DFT results

- amorphous SiO2 with 4.1 OH per nm², reaction O-H* + Ru(tmm)(CO)3 → O-Ru(CO)3(tmm·H)* (Ru(tmm)(CO)3 = tricarbonyl(trimethylenemethane)ruthenium) at a full inhibitor layer of acetic acid (bound by AcOH + OH* → C2H3O2* + H2O; 3.4 per nm²), less one molecule per cell,, 1.45 nm² cell, gas at 10 Pa: transition-state theory on rev-vdW-DF2//r²SCAN+rVV10 (remark: not checked against measurements; one patch of a glass that a learned potential made; the product can fall back, so it assumes a further step that takes 1 s; the slab has a lower form; with estimated vibrations) common logarithm of the net per-site reaction rate in s⁻¹ at 150 °C, competition from other reactions ignored -12.0, common logarithm of the net per-site reaction rate in s⁻¹ at 250 °C, competition from other reactions ignored -12.5, common logarithm of the net per-site reaction rate in s⁻¹ at 350 °C, competition from other reactions ignored -12.8